Computed values

| Compound | Symmetry | System | Functional | Remark | Highest optical phonon frequency at Γ [cm^-1] |
|---|---|---|---|---|---|
| LuNaO2 | P63/mmc, no. 194 | under an applied pressure of 2 GPa | r2SCAN | without LO-TO splitting | 529 |
| BBaCaFO3 | P-6, no. 174 | - | r2SCAN | without LO-TO splitting | 1254 |